DFT results

Within PBE, Cs2MnH3F3 (space group Fmm2) (remark: doubtful: the cell and its end members may not have kept one structure) is found to have a mixing enthalpy with respect to Fm-3m Cs<sub>2</sub>MnF<sub>6</sub> and Fm-3m Cs<sub>2</sub>MnH<sub>6</sub> of -25.37 meV per atom.